DFT results

We ran B1WC on FeOCl (iron oxychloride) [P2/c, #13] (constrained to the FeOBr lattice) and found that its largest on-site spin moment is 4.019 μ_B.